First-principles data

crystal	case	method	Zr–F bond distance [Å]	shortest Zr–O(aqua) bond length [Å]	max. zirconium–water bond length r(Zr–Ow) [Å]
neutral complex [ZrF4(H2O)4] in water	snub disphenoid, spin singlet	B3LYP-D4/C-PCM with no outer waters	2.012	2.397	2.427